Computed values

Q: What does PBEsol ΔSCF on r²SCAN+rVV10 geometries give for a surface W atom (bonded to H and 10 W; level with the adsorbate-free surface's top heavy atom; one of 3 alike) beside reacted SiH2(NEt2)2 (split into C8H21N2Si (on W) and H (on W)) on bare W(110) (coverage 0.67 per nm²) (remark: its lab check passed, but had no case like this; other products may be lower)?
A: The binding energy of the W 4f7/2 photoemission line (zero at the Fermi level, calibrated using one measured line) is 31.22 eV and the XPS chemical shift of W 4f7/2 from the substrate component is -0.18 eV.